Q: What does r2SCAN give for KNaPrNbO5 in P4/nmm, tetragonal?
A: The shear modulus is 39 GPa and the Young's modulus is 102 GPa.

Task: estimate the r2SCAN result for FeCo3Ni3 in P63/m, hexagonal.
Answer: shear modulus 102 GPa and Young's modulus 264 GPa

Task: estimate the r2SCAN result for Cd8Se7S in F-43m.
Answer: shear modulus 15 GPa and Young's modulus 42 GPa

Q: What does r2SCAN+rVV10 give for Y6Ga3O2 in I4/mmm?
A: The shear modulus is 43 GPa and the Young's modulus is 110 GPa.

Q: What does r2SCAN give for Ti6HgBi in Pm-3, cubic?
A: The shear modulus is 57 GPa and the Young's modulus is 145 GPa.

Q: What does r2SCAN give for Cu2MnSn in Fm-3m?
A: The shear modulus is 30 GPa and the Young's modulus is 83 GPa.

Task: estimate the r2SCAN result for Cu63Sb in Fm-3m, cubic.
Answer: shear modulus 54 GPa and Young's modulus 147 GPa

Task: estimate the r2SCAN+rVV10 result for Ga3AsTe2Se in Cm.
Answer: shear modulus 28 GPa and Young's modulus 69 GPa

Q: What does r2SCAN give for FeSiB in Pnnm, orthorhombic?
A: The shear modulus is 101 GPa and the Young's modulus is 248 GPa.

Task: estimate the r2SCAN result for Hf3Ta2Ge3C in P63/mcm, hexagonal.
Answer: shear modulus 124 GPa and Young's modulus 304 GPa

Task: estimate the LDA result for Nb3Te4 in P63/m, hexagonal.
Answer: shear modulus 45 GPa and Young's modulus 112 GPa

Q: What does r2SCAN give for Nb3Se4 in P63/m, hexagonal?
A: The shear modulus is 45 GPa and the Young's modulus is 113 GPa.

Task: estimate the r2SCAN result for ordered TiGe0.25Si0.75 in P21/m, monoclinic.
Answer: shear modulus 99 GPa and Young's modulus 243 GPa

Q: What does r2SCAN give for FeCoPd6 in P4/mmm, tetragonal?
A: The shear modulus is 64 GPa and the Young's modulus is 171 GPa.

Q: What does r2SCAN give for Fe2Pd5 in C2/c, monoclinic?
A: The shear modulus is 51 GPa and the Young's modulus is 138 GPa.

Task: estimate the r2SCAN+rVV10 result for Rb2Sn2Te3 in P21/c, monoclinic.
Answer: shear modulus 7 GPa and Young's modulus 17 GPa